{"formula": "rhombohedral ZnMgO2", "sg": "R-3m", "case": "-2% uniaxial strain along [0001]", "xc": "rigid-ion Morse (force field)", "energy relative to the unstrained cell [meV/atom]": 3.260, "uniaxial stress, positive in tension [GPa]": -5.553}
{"formula": "quartz (silica)", "sg": "P3221", "case": "-1.6% biaxial strain in the (0001) plane", "xc": "PW91", "remark": "doubtful: it includes the strain energy of another functional's geometry", "energy relative to the unstrained cell [meV/atom]": 10.37}
{"formula": "orthorhombic AuRbO2", "sg": "Cmcm", "case": "+1.6% biaxial strain in the (001) plane", "xc": "revPBE", "energy relative to the unstrained cell [meV/atom]": 1.867, "mean in-plane stress, positive in tension [GPa]": 0.720}
{"formula": "CdZnGa4O8", "sg": "F-43m", "case": "-2.4% biaxial strain in the (110) plane", "xc": "GFN1-xTB (tight binding)", "energy relative to the unstrained cell [meV/atom]": 6.113, "mean in-plane stress, positive in tension [GPa]": -3.474}
{"formula": "orthorhombic Mo3WS8", "sg": "Pmm2", "case": "-1% biaxial strain in the (010) plane", "xc": "GFN1-xTB (tight binding)", "remark": "doubtful: it relaxed to a cell whose proportions differ from the given one's by over 8%", "energy relative to the unstrained cell [meV/atom]": 2.240, "mean in-plane stress, positive in tension [GPa]": -2.080}
{"formula": "TaNbWC3", "sg": "P3m1", "case": "-1.5% uniaxial strain along [0001]", "xc": "r2SCAN", "energy relative to the unstrained cell [meV/atom]": 3.191, "uniaxial stress, positive in tension [GPa]": -6.494}
{"formula": "tetragonal SnPb4Se5", "sg": "I4/mmm", "case": "+1.5% shear strain between [100] and [001]", "xc": "PET-OMAD-S (machine-learned potential)", "energy relative to the unstrained cell [meV/atom]": 0.205, "shear stress [GPa]": 0.152}
{"formula": "stannite-type silver zinc tin sulfide", "case": "+0.75% biaxial strain in the (110) plane", "xc": "PBEsol", "energy relative to the unstrained cell [meV/atom]": 0.740, "mean in-plane stress, positive in tension [GPa]": 0.772}
{"formula": "HfTiGe2Si2", "sg": "F222", "case": "-3% uniaxial strain along [100], other dimensions held", "xc": "PBEsol", "remark": "doubtful", "energy relative to the unstrained cell [meV/atom]": 13.19}
{"formula": "Si3Ge2Sn", "sg": "P3m1", "case": "+0.75% uniaxial strain along [1-100]", "xc": "PBE", "energy relative to the unstrained cell [meV/atom]": 0.346, "uniaxial stress, positive in tension [GPa]": 0.730}
{"formula": "D023 HfAl3", "sg": "I4/mmm", "case": "+3% biaxial strain in the (110) plane, other dimensions held", "xc": "PET-OMat-S (machine-learned potential)", "energy relative to the unstrained cell [meV/atom]": 22.34, "mean in-plane stress, positive in tension [GPa]": 6.535}
{"formula": "indium arsenide (InAs)", "case": "+1.5% uniaxial strain along [111]", "xc": "PET-OMat-S (machine-learned potential)", "energy relative to the unstrained cell [meV/atom]": 1.693, "uniaxial stress, positive in tension [GPa]": 1.242}
{"formula": "kesterite CZTS", "case": "+1.5% uniaxial strain along [100]", "xc": "revPBE+D3(BJ)", "energy relative to the unstrained cell [meV/atom]": 0.585, "uniaxial stress, positive in tension [GPa]": 0.625}
{"formula": "monoclinic AlIn4As5", "sg": "Cm", "case": "-1.5% uniaxial strain along [010]", "xc": "PET-OMAD-S (machine-learned potential)", "energy relative to the unstrained cell [meV/atom]": 1.320, "uniaxial stress, positive in tension [GPa]": -1.073}
{"formula": "tetragonal Sn3C2Ge", "sg": "I-4m2", "case": "+2% uniaxial strain along [110]", "xc": "PET-OMAD-S (machine-learned potential)", "energy relative to the unstrained cell [meV/atom]": 2.407, "uniaxial stress, positive in tension [GPa]": 1.987}
{"formula": "monoclinic Sn4Cu3Au", "sg": "P2/m", "case": "-0.8% biaxial strain in the (001) plane", "xc": "SevenNet-0 (machine-learned potential)", "energy relative to the unstrained cell [meV/atom]": 0.541, "mean in-plane stress, positive in tension [GPa]": -0.538}